[DFT-HSE06] Zn4SeS3 (P-43m), P on S's site, an ordered alloy, with the pure elements as reservoirs (remark: not converged with the cell's size; not checked against measurements): charge-state +1 formation energy (E_F at the VB maximum) = 2.38 eV
[HSE06 on r2SCAN geometries] non-crystalline In–Ga–Zn oxide with [In]:[Ga]:[Zn] = 1:1:4, Zn atom (bonded to 4 O; 3.22 Å from the defect) at an O vacancy holding one H (charge -1; as H on metal; the missing O was bonded to 1 Ga and 2 Zn; nearest metals Ga at 1.6 Å, Zn at 1.7 Å, Zn at 2.3 Å, Zn at 3.1 Å and Zn at 3.2 Å) (remark: such values missed their lab check; a learned potential made the glass; metals trap two of the electrons, and in HSE06 such forms are almost never as stable as charge +1; the sign means little, as η is near 1): C_Q(⁶⁷Zn) = 15.6 MHz
[r2SCAN+rVV10] (-111) facet of monoclinic HfO2 hydroxylated to 2.3 terminal and 2.3 bridging OH sites per nm², band of the antisymmetric S-O stretch of O bonded to Hf and S (one mode per cell) at the reacting site after the step OH* + MeSO3H → O3SMe* + H2O, cell area 1.3 nm² (remark: the product may have lower forms): average length of the stretching bonds = 1.478 Å, longitudinal interatomic force constant (Cartesian IFC) of the bond = 39.4 eV/Å²
[harmonic transition-state theory on RPBE//rev-vdW-DF2] decomposition of chemisorbed or physisorbed CHN(CH)CH2CHN to surface-bound CHN(CH)CHCHN and H on Co/Si-terminated CoSi2(110): log10 of the forward rate constant in s⁻¹ at 200 °C = 6.1, log10 of the forward rate constant in s⁻¹ at 300 °C = 7.4, log10 of the forward rate constant in s⁻¹ at 400 °C = 8.3, log10 of the reverse rate constant in s⁻¹ at 300 °C, per site at unit coverages = 6.0
[DFT-HSE06] zinc-blende GaAs (F-43m), Pt on Ga's site, charge 0, spin 3/2, about Td symmetry, nucleus: As with 4 Ga at 2.45 to 2.46 Å, 10.12 Å from the atom with the most spin, mean of 12 alike (remark: the ground state is unsure): quadrupole coupling constant e²qQ/h of ⁷⁵As = 1.13 MHz, N↑ − N↓ in the atom's Voronoi cell = 0.007 electrons, p-projected spin magnetization within the atom's PAW sphere = 0.004 electrons
[rev-vdW-DF2] clean Ir(111), band of the symmetric C-H stretch of CH2 bonded to C and Zn (one mode per cell) at the reacting site before the step ZnEt* → Zn* + Et* (earlier: ZnEt2 dissociates at its bond to Et), cell area 1.0 nm² (remark: not checked against measurements): IR intensity per cell with the field normal to the surface = 2.3 km/mol
[rev-vdW-DF2] a bilayer of GaSe-type Ga2SeTe (Te-Ga-Ga-Se from the bottom) on SnSe2 in AbC CaaC stacking, sites lettered from the bottom, anions in capitals, strained to a common lattice (remark: not checked against measurements; rough, as the gap is nearly or fully closed): potential step ΔV (upper minus lower vacuum) = 136.9 mV
[transition-state theory on r2SCAN+rVV10] bare ZrN(100), etch step *NH + HF(g) → F (on 1 Zr) + *NH-H (HF splitting its H-F bond; once the site has reacted with 1 HF), 1.36 nm² cell (remark: not checked against measurements; a barrierless path may exist): log10(k/s⁻¹) from the adsorbed state at 25 °C = -2.9, log10(k/s⁻¹) from the adsorbed state at 250 °C = 4.2, log10(k/s⁻¹) from the adsorbed state at 600 °C = 8.0
[transition-state theory on HSE06-D3(BJ)//r2SCAN+rVV10] H-terminated Si0.5Ge0.5(100)-(2×1) with one H per dimer atom, reaction Si-H* + InMe3 → Si-InMe2* + CH4 (ligand exchange on a hydrogen-ended surface), 1.22 nm² surface cell (remark: not checked against measurements; one random arrangement of the alloy): log10(k/s⁻¹) from the adsorbed state at 300 °C = 3.2, log10(k/s⁻¹) from the adsorbed state at 400 °C = 4.6
[DFT-PBEsol] (0001) face of beta-Si3N4 carrying 6.0 NH2 sites and 6.0 NH sites per nm², band of the antisymmetric N-H stretch of NH2 bonded to Hf (one mode per cell) at the reacting site before the step N-HfCl2(NH2)* + NH3 → N-HfCl(NH2)2* + HCl (earlier: HfCl4 binds at N-H and loses Cl as HCl, then NH3 replaces the grafted group's Cl with NH2, releasing HCl), cell area 1.5 nm²: average length of the stretching bonds = 1.027 Å
[G0W0@ωB97X-D3(BJ)//ωB97X-D3(BJ)] gaseous AlH2Ph, name: dihydrido(phenyl)aluminium: binding energy of occupied level 1, counted from the highest, with levels of like energy grouped = 9.3 eV
[HSEsol] rhombohedral lanthanum aluminum oxide (R-3c, rhombohedral), substitutional Hf on the Al site neighboring substitutional Ca on the La site, ground-state configuration in each charge state (remark: rough, as the host's stress is far from linear; depends on the cell's size; not checked against measurements): lowest eigenvalue of the elastic dipole tensor in charge state 0 (positive for lattice expansion) = 6.7 eV, intermediate principal elastic dipole component, charge 0 (sign convention: positive = expansive) = 11.3 eV, largest eigenvalue of the defect force-dipole tensor at charge 0 (positive when the defect expands the lattice) = 33.3 eV